We ran PBEsol on a bismuth dopant on a sulfur site (site 3 of 4) in PtHf3S8 (C2/m, no. 12) (on 1 of 24 sublattice sites) and found that its calculated E_gap (HOMO-LUMO) is 0.000 eV. We ran DD-r2SCANH on a neutral vacancy on the oxygen sublattice (site 4 of 5) in Engel's salt (KMgH9C2O10) (supercell size: 46 atoms) and found that its calculated maximum gap around the Fermi energy is 8.010 eV and its calculated E_gap (HOMO-LUMO) is 8.010 eV. We ran PBEsol+U on Pb2CoGdSi (Fmm2, no. 42) and found that its electronic density of states near the Fermi level (within about 0.4 eV) is 0.403 states/eV per atom, its spin polarization around the Fermi energy is 6.96 % and its highest spin moment of any atom is 6.925 μB. When the Ga2Co2Sr (100) surface (P4/nmm, no. 129) (6.2 Å slab) is calculated with MACE-MPA-0 (machine-learned potential), the surface energy per unit area is 0.99 J/m^2.